Calculated properties

formula  symmetry  case  method  result
tetragonal Hf4RuZn3  P4/mmm, no. 123  (110) face, 11.5-Å-thick slab  SG4  density of states within about 0.2 eV of the Fermi level 0.720 states/eV per atom
monoclinic TaSn3S8  C2/m, no. 12  sheet, 1-layer-thick film  HSE06+D3(BJ)  computed band gap 0.00 eV